DFT results

Ni2In-type calcium hydride; r2SCAN+SOC; undoped Seebeck coefficient with scattering by density of states (600 K) 819 μV/K; undoped Seebeck coefficient with scattering by density of states (900 K) 569 μV/K